| Compound | Case | Method | Remark | E_t − E_V (+1/0, m-HfO₂) [eV] |
|---|---|---|---|---|
| O vacancy near the interface of the (001) face of monoclinic HfO₂ on amorphous SiO₂ | 3.5 Å into the monoclinic HfO2 from interface 2, at a site bonded to 3 Hf | HISS | one site in one model; a nearby site is lower; a lower state of another sort isn't counted; the same calculation in HSE06 missed its lab check | 4.71 |